With RPA@r2SCAN, we obtain for RuIrW2 in P4/mmm a formation energy of -0.09 eV per atom. Calculations on Sn2S3Te in Pm with BEEF-vdW yield a formation energy of -0.31 eV per atom. With rMS-RPBEl, we obtain for In8P7As in P3m1 (remark: doubtful: it includes the strain energy of another functional's geometry) a formation energy of -0.20 eV per atom. With LDA, we obtain for MgSrNBr in R-3m a formation energy of -1.59 eV per atom. With TM, we obtain for Pb2BeMgAs4 in I-4 (remark: doubtful: it includes the strain energy of another functional's geometry) a formation energy of -0.01 eV per atom. With HSE, we obtain for Cu2MoMg in P4/mmm (remark: doubtful: it includes the strain energy of another functional's geometry) a formation energy of 0.20 eV per atom. Calculations on Pb2Mg2Sr in I4/mmm with HSE yield a formation energy of -0.26 eV per atom. With LDA, we obtain for Mg4GeS2O3 in Cm (remark: doubtful: it includes the strain energy of another functional's geometry) a formation energy of -1.90 eV per atom. Calculations on Ti4GeC2Sb in P-6m2 with GGA-PBEsol yield a formation energy of -0.83 eV per atom. Calculations on Ba2GeTe4 in P2_1/m with r2SCAN-L yield a formation energy of -1.20 eV per atom. With PET-OMat-S (machine-learned potential), we obtain for SnAg2MgS4 in P-42m a formation energy of -0.54 eV per atom. With LDA, we obtain for InGa4P2Bi3 in I-4m2 (remark: doubtful: it includes the strain energy of another functional's geometry) a formation energy of -0.02 eV per atom.